First-principles data

crystal  symmetry  case  theory  remark  electronic DOS in a window of about ±0.4 eV centered on the Fermi energy [states/eV per atom]
W3MoCu2Al10  P4/mmm  biaxially strained by +1% in the (001) plane  HSE  doubtful: the average over energy may be far from the value at the Fermi level itself, and can even change the other way  0.075
ZrW3SSe7  Cm  -  rev-vdW-DF2  -  0.397